DFT results

polar o-phase (Pca21) ZrO2 (101) film with 4 layers of metal ions and vacuum on both sides, polarization along the c axis, (1×2) surface cell, 1 O²⁻ added to the positive side and 1 removed from the negative side per 74 Å² by r2SCAN+rVV10 (remark: not checked against measurements; it may have no barrier to the lower form; only metastable) -> effective coordination number in cation layer 1 (counted from the polarization's positive face) 4.7, effective coordination number in cation layer 2 (counted from the polarization's positive face) 6.4, effective coordination number in cation layer 3 (counted from the polarization's positive face) 6.3, effective coordination number in cation layer 4 (counted from the polarization's positive face) 4.8
T-phase (P42/nmc) Hf0.5Zr0.5O2 (001) film with 6 layers of metal ions and vacuum on both sides, alternating Hf/Zr planes, NH replacing O at a coverage of 1 per 26 Å² per side, indexed to a 3.6 × 3.6 × 5.2 Å cell by r2SCAN+rVV10 (remark: not checked against measurements) -> effective coordination number in cation layer 1 (counted from the surface, mean of both faces) 4.8, effective coordination number in cation layer 2 (counted from the surface, mean of both faces) 6.0, effective coordination number in cation layer 3 (counted from the surface, mean of both faces) 6.3
free-standing HfO2(111) (rhombohedral R3 parent phase, thickness of 5 cation layers), indexed on a 5.1 × 5.1 × 5.1 Å cell, with 4 H2O taken up on each face per 44 Å² cell, faces named by its polarization as cut by r2SCAN+rVV10 (remark: not checked against measurements; the film left that phase as it relaxed, and what it became depends on the search) -> effective coordination number in cation layer 1 (counted from the polarization's positive face) 6.1, effective coordination number in cation layer 2 (counted from the polarization's positive face) 6.1, effective coordination number in cation layer 3 (counted from the polarization's positive face) 6.2, effective coordination number in cation layer 4 (counted from the polarization's positive face) 6.2, effective coordination number in cation layer 5 (counted from the polarization's positive face) 6.1
isolated slab of 6 cation layers cut parallel to the (100) plane of β-Ga2O3 (space group C2/m), 2×1 slab supercell, top and bottom each binding 2 NH3 per 35 Å² cell, (hkl) in the 12.2 × 3.0 × 5.8 Å setting by r2SCAN+rVV10 (remark: not checked against measurements) -> effective coordination number in cation layer 1 (counted from the surface, mean of both faces) 4.7, effective coordination number in cation layer 2 (counted from the surface, mean of both faces) 4.9, effective coordination number in cation layer 3 (counted from the surface, mean of both faces) 4.9
free-standing α-Al2O3 in the corundum structure (R-3c, (11-20) slab, thickness = 6 cation layers), indexed with a = 4.8 Å, b = 4.8 Å, c = 13.0 Å, 1 × (O → 2 F) per 36 Å² surface cell on each side by r2SCAN+rVV10 (remark: not checked against measurements) -> effective coordination number in cation layer 1 (counted from the surface, mean of both faces) 5.3, effective coordination number in cation layer 2 (counted from the surface, mean of both faces) 5.8, effective coordination number in cation layer 3 (counted from the surface, mean of both faces) 5.8
freestanding (10-10)-oriented film of wurtzite AlN (P63mc, 6 cation layers thick), 2×1 lateral supercell (A = 31 Å²), top and bottom surfaces each carrying 2 HF by r2SCAN+rVV10 (remark: not checked against measurements) -> effective coordination number in cation layer 1 (counted from the surface, mean of both faces) 3.9, effective coordination number in cation layer 2 (counted from the surface, mean of both faces) 4.0, effective coordination number in cation layer 3 (counted from the surface, mean of both faces) 4.0
isolated GeO2(110) slab of 3 cation planes built from the α-PbO2-like Pbcn phase, indices based on a 4.3 × 5.3 × 4.8 Å unit cell, bare surfaces by r2SCAN+rVV10 (remark: not checked against measurements) -> effective coordination number in cation layer 1 (counted from the surface, mean of both faces) 5.4, effective coordination number in cation layer 2 (counted from the surface, mean of both faces) 6.0
a free-standing (110) film of 5 cation layers cut from cubic (fluorite, Fm-3m) CeO2, bare by r2SCAN+rVV10 (remark: not checked against measurements) -> effective coordination number in cation layer 1 (counted from the surface, mean of both faces) 5.9, effective coordination number in cation layer 2 (counted from the surface, mean of both faces) 7.9, effective coordination number in cation layer 3 (counted from the surface, mean of both faces) 8.0
unsupported (110) nanosheet of 10 cation layers taken from cubic rock-salt MgO (Fm-3m), 2×2 lateral supercell (A = 50 Å²), top and bottom surfaces each carrying 2 HF by r2SCAN+rVV10 (remark: not checked against measurements) -> effective coordination number in cation layer 1 (counted from the surface, mean of both faces) 4.5, effective coordination number in cation layer 2 (counted from the surface, mean of both faces) 5.9, effective coordination number in cation layer 3 (counted from the surface, mean of both faces) 6.0, effective coordination number in cation layer 4 (counted from the surface, mean of both faces) 6.0, effective coordination number in cation layer 5 (counted from the surface, mean of both faces) 6.0
isolated TiO2(100) slab of 8 cation planes built from the α-PbO2-like Pbcn phase, indices based on a 4.5 × 5.5 × 4.9 Å unit cell, bare surfaces by r2SCAN+rVV10 (remark: not checked against measurements) -> effective coordination number in cation layer 1 (counted from the surface, mean of both faces) 4.5, effective coordination number in cation layer 2 (counted from the surface, mean of both faces) 5.8, effective coordination number in cation layer 3 (counted from the surface, mean of both faces) 5.65, effective coordination number in cation layer 4 (counted from the surface, mean of both faces) 5.6
unsupported (100) nanosheet of 6 cation layers taken from cubic rock-salt ZnO (Fm-3m), pristine surface by r2SCAN+rVV10 (remark: not checked against measurements) -> effective coordination number in cation layer 1 (counted from the surface, mean of both faces) 5.0, effective coordination number in cation layer 2 (counted from the surface, mean of both faces) 6.0, effective coordination number in cation layer 3 (counted from the surface, mean of both faces) 6.0